Relaxed structures from a DFT study of interstitial In near the interface of amorphous HfO2 on amorphous In3GaZn2O8

They can include metastable forms and reference structures, such as a clean host or a free molecule. Learned potentials proposed many of the starting structures, and made any amorphous part.

A periodic cell (Ga20Hf80In61O320Zn40, charge +2, net moment 1 μB), relaxed in HSE06:
521
Lattice="11 11 0 -11 11 0 0 0 26.6804" pbc="T T T"
O 4.341 5.788 0.327
In 1.715 9.251 0.268
O 4.348 16.778 0.327
In 1.724 20.244 0.28
O -5.947 11.019 0.534
O 5.051 11.033 0.534
Ga 0.836 4.075 0.748
O -7.515 8.287 0.725
O 3.473 8.292 0.718
Ga 0.827 15.079 0.757
In -1.35 1.824 0.949
O -0.484 5.397 0.911
O -0.496 16.395 0.918
In -1.364 12.824 0.958
O 0.407 7.789 1.121
Zn -5.935 12.883 1.095
Zn 5.06 12.892 1.108
O 0.415 18.781 1.121
O -3.974 5.311 1.424
Zn -4.096 7.397 1.424
Zn 6.91 7.409 1.424
O -3.972 16.316 1.429
O -3.569 9.667 1.473
O 7.442 9.668 1.468
O -2.141 7.355 1.568
O -2.136 18.363 1.581
In -1.39 9.4 1.791
In -1.369 20.401 1.796
O 0.602 2.591 1.906
O 0.694 10.218 1.902
In 1.897 11.947 1.944
O 0.597 13.594 1.917
O 0.716 21.204 1.922
O 1.941 5.06 1.971
In -6.151 9.517 1.971
In 4.842 9.526 1.958
In -9.103 11.939 1.95
O 1.94 16.067 1.968
In 3.654 6.53 2.103
In 3.666 17.524 2.104
In -2.105 5.275 2.333
Zn -3.788 11.411 2.296
Zn 7.219 11.412 2.281
In -2.104 16.272 2.346
Ga 0.73 6.457 2.396
O -7.443 13.155 2.422
O 3.558 13.157 2.437
Zn -5.066 15.131 2.433
Zn 5.936 15.134 2.442
Ga 0.738 17.463 2.41
O -1.77 11.414 2.486
O 9.248 11.413 2.474
O -4.572 13.278 2.521
O 6.449 13.288 2.494
O -1.822 3.218 2.761
O -5.617 7.626 2.77
O 5.372 7.635 2.751
O -1.836 14.21 2.767
O 3.107 10.412 2.925
O -7.884 10.408 2.954
Zn 3.021 3.817 3.273
O 2.111 7.357 3.269
Zn 3.016 14.823 3.268
O 2.13 18.35 3.278
O 4.599 5.04 3.435
O 4.603 16.037 3.448
O 5.765 10.714 3.542
O -5.225 10.698 3.559
O -0.499 5.948 3.655
In 1.522 9.251 3.69
O -0.507 16.972 3.658
In 1.558 20.237 3.743
Zn 4.205 11.849 3.847
Zn -6.765 11.866 3.823
O -0.759 9.094 3.882
Zn 7.778 13.424 3.935
O -0.719 20.105 3.898
In -0.007 3.388 3.987
Zn -3.237 13.432 3.964
In -0.009 14.35 3.995
O -3.097 5.634 4.228
O -3.111 16.634 4.227
O 0.658 1.311 4.303
O 0.648 12.281 4.307
In -1.069 11.115 4.522
In 9.956 11.126 4.514
In 5.749 6.587 4.636
In -1.778 18.397 4.648
In -5.242 6.571 4.665
In -1.772 7.383 4.664
O 1.849 3.964 4.775
O 1.837 14.979 4.758
O -3.735 8.081 4.916
O 7.263 8.096 4.861
O 8.018 11.668 4.913
O -3.002 11.673 4.952
In -4.377 9.93 5.332
In 6.616 9.936 5.305
O -7.526 12.343 5.478
O 3.458 12.322 5.507
O -1.203 3.668 5.649
O 7.069 14.074 5.643
O -1.219 14.66 5.633
O 3.813 6.91 5.674
O 1.833 9.309 5.736
O -3.95 14.097 5.671
O 3.843 17.872 5.747
Ga -2.91 4.639 5.824
O -9.139 9.177 5.81
Ga -2.926 15.656 5.828
In 2.58 5.273 6.208
In 1.51 12.129 6.248
In -9.475 12.226 6.236
In 2.591 16.226 6.222
O -4.691 5.452 6.321
O 4.727 9.706 6.325
O -4.713 16.507 6.318
O -6.271 9.706 6.353
O -1.082 7.902 6.539
Ga 3.331 8.473 6.508
O -0.368 11.022 6.531
O 10.684 11.039 6.529
O -1.134 18.939 6.532
Ga -7.615 8.426 6.597
Zn -5.512 14.599 6.848
Zn 5.492 14.554 6.814
Ga -6.747 11.425 6.874
Ga 4.235 11.399 6.909
In -3.391 12.434 6.941
In 7.633 12.426 6.9
Zn 0.313 9.168 6.975
Zn 0.287 20.168 6.959
O -3.596 10.374 7.223
O 7.457 10.367 7.168
O -2.217 5.307 7.444
O 5.572 12.544 7.389
O -5.446 12.588 7.406
O -2.208 16.319 7.417
O 3.817 4.26 7.476
O 1.003 5.496 7.482
O 3.817 15.178 7.466
O 1 16.489 7.479
In -0.457 3.971 7.67
In -0.475 14.956 7.651
O 0.83 2.272 7.932
Ga -1.832 7.038 7.931
O -8.277 11.343 7.864
O 2.709 11.291 7.909
O 0.816 13.247 7.917
Ga -1.907 18.056 7.898
O -1.945 2.27 8.085
Zn -4.507 5.957 8.134
O -1.958 13.306 8.087
Zn -4.708 17.096 8.104
O 2.783 8.113 8.237
O -8.025 8.077 8.416
In -0.718 11.574 8.56
In 10.317 11.556 8.567
O -3.446 7.53 8.72
O 7.482 7.598 8.68
O 6.352 14.981 8.787
O -4.677 15.142 8.819
O 0.445 9.754 8.873
O 0.535 20.724 8.867
Zn 1.466 6.707 8.968
Zn 1.374 17.649 8.99
In -3.998 9.6 9.073
In 7.037 9.771 9.069
O -0.659 18.011 9.249
O -0.585 6.998 9.295
Zn 2.114 12.911 9.345
Zn -5.601 12.314 9.412
Zn 5.415 12.317 9.395
Zn -8.901 13.022 9.383
In 4.293 4.478 9.511
In 2.602 9.786 9.523
In -8.36 9.923 9.45
In 4.329 15.396 9.493
O -6.033 10.389 9.578
O 4.967 10.386 9.563
O -5.665 6.323 9.72
O -2.005 10.028 9.737
O 9.084 10.015 9.705
In -2.987 3.271 9.759
O -1.002 4.206 9.793
O 5.205 6.474 9.764
O 7.275 12.109 9.757
O -3.747 12.307 9.789
In -3.035 14.365 9.777
O -1.046 15.244 9.789
O 3.972 13.417 9.902
O -7.024 13.475 9.887
Ga -0.52 8.781 10.249
O 2.692 16.598 10.182
O 2.65 5.629 10.25
Ga -0.474 19.771 10.25
O -0.57 1.183 10.521
O -0.605 12.197 10.513
In -7.237 7.322 10.58
O 1.348 8.026 10.712
O 2.271 11.435 10.745
O -8.691 11.492 10.737
O 1.244 18.826 10.729
Ga -1.237 5.872 10.77
In 6.965 7.132 10.802
Ga -1.209 16.92 10.763
In -4.046 6.991 11.023
In 3.726 7.191 11.119
O -4.456 8.999 11.103
O 6.668 9.13 11.134
O 1.628 2.97 11.188
O -3.025 5.219 11.176
In -2.491 11.537 11.241
O 1.623 13.967 11.16
O -3.022 16.376 11.223
O -1.882 7.625 11.295
In 8.563 11.505 11.274
O -1.843 18.684 11.311
O -7.528 9.104 11.476
Ga 5.154 10.138 11.515
In -0.394 14.048 11.547
In -0.411 3.014 11.595
O 3.578 9.153 11.569
Ga -5.905 10.087 11.553
O -2.515 2.64 11.771
Zn 0.703 11.364 11.841
O -2.475 13.705 11.787
Zn -10.231 11.375 11.866
In -7.442 12.906 11.923
In 3.516 12.898 11.934
In 2.033 15.802 12.05
In 2.025 4.771 12.111
O -0.242 9.65 12.065
O -6.954 15.023 12.139
O 3.989 15.016 12.137
O -0.133 16.232 12.142
O -0.148 20.66 12.055
O -0.151 5.214 12.159
O -5.609 11.849 12.225
O 5.387 11.865 12.258
O -5.786 6.75 12.44
O 5.414 6.733 12.496
In 1.292 8.307 12.781
In 1.343 19.276 12.76
Zn -2.989 4.162 12.906
O -2.981 10.613 13.01
In -1.929 8.72 13.06
O 8.1 10.61 13.063
In -1.858 19.764 13.079
O -0.184 1.51 13.161
Ga 4.987 5.082 13.23
O 2.6 6.578 13.15
O -0.286 12.455 13.171
Ga 4.935 16.103 13.225
Zn -3.046 16.587 13.172
O 2.158 17.41 13.459
O -5.862 9.804 13.6
O -8.395 11.999 13.563
O 2.551 11.97 13.554
O 5.25 9.82 13.7
O -0.333 7.472 13.845
In -2.796 13.771 13.844
O 6.352 15.116 13.795
O -4.43 15.291 13.793
O 1.214 3.92 13.94
Zn -5.225 7.983 13.916
O 1.177 14.85 13.934
O -0.357 18.522 13.905
O -3.356 7.63 14.006
Zn 5.872 8.001 13.962
O -3.25 18.413 13.975
Hf -4.669 11.35 14.202
Hf 6.342 11.423 14.223
Zn 3.375 10.348 14.307
Zn -7.652 10.356 14.342
O -1.759 15.575 14.343
O -1.824 4.553 14.406
Hf -0.061 5.553 14.356
Hf 0.147 16.619 14.369
O 2.245 8.747 14.618
O 2.239 19.752 14.636
Hf 1.189 2.03 14.691
Zn 9.783 11.74 14.709
Hf 1.127 12.985 14.674
Zn -1.187 11.481 14.797
O 4.344 5.283 14.969
O 4.299 16.323 14.975
O 5.18 12.926 15.1
O -5.743 12.992 15.087
Hf 3.114 6.998 15.323
O 0.517 10.894 15.413
O -10.523 10.956 15.39
O -2.946 11.31 15.437
O 8.057 11.509 15.379
Hf 3.096 17.979 15.382
Zn -2.766 6.712 15.549
O -0.717 13.388 15.578
O -0.547 2.447 15.679
O 4.907 7.943 15.665
O -6.129 7.97 15.659
Zn -2.633 17.806 15.716
O 1.472 5.901 15.787
Hf 5.774 14.92 15.765
Hf -5.217 14.971 15.809
O 1.525 16.823 15.959
O -5.243 10.753 16.126
O -1.021 5.951 16.223
O 5.868 10.783 16.194
O 2.38 13.32 16.237
O -8.508 13.433 16.213
O -3.437 13.852 16.219
O -0.946 16.944 16.22
O 3.148 10.681 16.276
O -7.92 10.761 16.288
Hf -1.766 3.861 16.436
O -4.093 5.465 16.387
O 7.443 13.836 16.398
O -4.053 16.494 16.429
Hf -1.659 14.934 16.525
Hf 1.412 9.704 16.73
Hf -9.646 9.76 16.684
Hf -6.666 12.244 16.815
Hf 4.317 12.213 16.848
O -3.359 7.959 17.04
O 7.644 8.032 17.021
O 2.46 7.826 17.213
Hf -5.201 8.94 17.173
Hf 5.778 8.96 17.2
Hf -3.183 11.948 17.327
Hf 7.761 11.949 17.319
O 4.562 14.42 17.317
O 2.456 18.852 17.268
O -0.211 8.292 17.386
O -6.292 14.449 17.368
O -0.23 19.306 17.395
O 0.126 4.139 17.59
Hf 0.621 6.405 17.614
O 0.147 15.083 17.613
O -1.51 10.721 17.682
O 9.448 10.721 17.675
Hf 0.685 17.472 17.724
Hf 1.997 3.336 17.908
Hf 2.06 14.331 17.908
O -1.769 2.119 18.235
O -2.367 4.693 18.203
O -1.753 13.126 18.235
O -2.369 15.676 18.242
Hf -3.924 6.042 18.344
Hf -1.96 8.83 18.34
O -5.036 12.312 18.267
O 5.924 12.299 18.317
O -5.695 7.413 18.422
Hf -3.954 17.043 18.404
Hf -1.973 19.854 18.369
O 5.332 7.409 18.45
O -6.499 9.908 18.515
O 4.485 9.907 18.539
O 7.197 10.044 18.533
O -3.778 10.069 18.475
O -9.729 10.695 18.471
O 1.31 10.676 18.494
O 2.176 5.199 18.69
O -7.632 12.912 18.656
O 3.366 12.886 18.685
O 2.184 16.193 18.751
O 0.893 2.154 19.114
O 0.92 13.152 19.136
Hf -0.525 0.601 19.233
Hf -0.491 11.585 19.244
O 5.959 15.82 19.29
Hf -0.958 3.712 19.433
Hf -7.365 8.168 19.41
O -5.003 15.81 19.389
O -0.306 5.915 19.495
O -2.656 7.223 19.492
Hf 3.657 8.17 19.472
Hf -5.757 13.99 19.469
Hf 5.232 14.013 19.455
Hf -0.924 14.691 19.48
O -0.31 16.875 19.521
O -2.651 18.209 19.493
O 1.498 18.725 19.731
O 1.555 7.756 19.775
O -0.963 9.507 19.988
Hf -5.102 10.703 20.015
Hf 5.892 10.716 20.046
O -0.989 20.525 20.008
Hf -8.504 11.696 20.076
Hf 2.505 11.701 20.116
O -4.164 13.422 20.506
O 6.822 13.468 20.51
Hf 1.539 5.805 20.63
O -1.17 1.976 20.699
O -2.297 4.535 20.716
O 3.655 6.538 20.655
O -8.289 9.733 20.73
O -6.48 12.046 20.7
O 4.518 12.057 20.738
O -1.157 12.956 20.706
O -2.28 15.511 20.749
Hf 1.539 16.793 20.669
O 3.627 17.593 20.682
O 2.73 9.746 20.781
O -5.934 9.045 20.897
O 5.068 9.035 20.922
O 0.488 4.019 21.019
O -10.362 11.213 20.994
O 0.642 11.204 21.015
Hf -1.694 6.37 21.136
O 0.492 15.006 21.062
Hf 0.716 9.093 21.206
O -6.682 14.687 21.17
O 4.298 14.709 21.155
Hf -1.696 17.357 21.161
Hf 0.708 20.098 21.194
O -3.672 10.623 21.358
O 7.315 10.65 21.393
O -8.694 12.94 21.704
O 2.304 12.943 21.739
O 0.117 7.002 21.872
O 0.114 17.999 21.881
Hf -3.502 3.506 22.002
Hf -3.523 14.488 21.997
Hf 0.324 2.17 22.078
O -2.949 7.623 22.102
Hf 0.323 13.152 22.105
O -2.959 18.623 22.097
Hf 4.401 16.509 22.248
Hf 4.4 5.497 22.256
O -4.583 5.223 22.388
O -4.58 16.215 22.405
O 2.261 5.649 22.529
Hf -7.095 9.148 22.602
Hf 3.902 9.164 22.637
O 2.264 16.651 22.558
Hf -2.786 9.537 22.669
Hf 8.22 9.536 22.67
Hf -6.847 13.151 22.664
Hf 4.162 13.169 22.671
O 1.968 8.577 22.84
O -0.772 9.414 22.799
O 1.967 19.578 22.816
O -0.764 20.412 22.794
O -2.134 5.368 23.068
O -6.787 11.043 23.115
O 4.216 11.061 23.135
O -2.124 16.391 23.085
O -2.094 2.627 23.274
O -6.196 7.387 23.274
O 4.797 7.388 23.278
O -4.806 13.359 23.256
O 6.204 13.374 23.258
O -2.107 13.635 23.273
O 4.034 4.048 23.647
O 4.046 15.063 23.645
O 0.6 0.694 23.716
O 0.604 11.687 23.731
O 0.436 3.264 23.812
Hf -3.722 6.595 23.805
Hf 1.357 6.872 23.826
O 0.428 14.257 23.83
Hf -3.724 17.596 23.811
Hf 1.358 17.888 23.843
O -2.378 10.928 24.245
O 8.631 10.92 24.249
O -3.711 8.655 24.267
O 7.299 8.654 24.267
Hf -1.276 4.225 24.55
O -7.79 12.822 24.562
O 3.218 12.846 24.577
Hf -1.278 15.225 24.556
Hf -0.485 10.257 24.696
Hf -3.461 12.709 24.678
Hf 7.548 12.709 24.673
Hf -0.473 21.258 24.691
O -7.245 9.208 24.844
O -0.057 5.92 24.907
O 3.758 9.224 24.856
O -4.86 11.203 24.944
O 6.149 11.204 24.946
O -0.058 16.924 24.914
O -5.232 5.817 24.999
O 5.762 5.817 25.002
O 2.82 6.318 25.041
O 2.816 17.322 25.056
O 0.592 8.515 25.245
O 0.607 19.52 25.244
Hf 1.177 1.911 25.257
Hf -6.868 11.12 25.272
Hf 4.14 11.141 25.28
Hf 1.174 12.908 25.275
O -2.959 3.517 25.477
O -2.568 6.252 25.477
O -2.961 14.516 25.48
O -2.578 17.252 25.493
Hf 3.855 4.351 25.614
Hf -6.497 7.401 25.594
Hf 4.498 7.407 25.597
Hf 3.846 15.343 25.613
Hf -3.701 9.902 26.081
Hf 7.314 9.902 26.078
O -0.135 0.576 26.193
O -0.401 3.128 26.2
O -1.698 9.16 26.217
O -0.148 11.576 26.2
O -0.408 14.127 26.213
O -1.685 20.157 26.217
O 2.168 3.522 26.275
Zn -4.242 4.687 26.302
O 2.159 14.521 26.287
Zn -4.231 15.701 26.305
Hf -0.963 7.121 26.36
O -5.727 14.199 26.407
O 5.266 14.194 26.403
Hf -0.965 18.118 26.37
O -8.61 11.296 26.516
O 2.382 11.306 26.513
O -4.947 8.309 26.558
O 6.053 8.317 26.554
O -3.045 11.97 26.631
O 7.967 11.97 26.626
